Simulation summary

| crystal | case | method | remark | ΔE_mix vs. isostructural 2D ScSbSeTe2 and 2D ScAsSeTe2 [meV atom⁻¹] |
|---|---|---|---|---|
| Sc3Sb2AsSe3Te6 | 2D form | GGA-PBE | doubtful: the cell and its end members may not have kept one structure | -0.876 |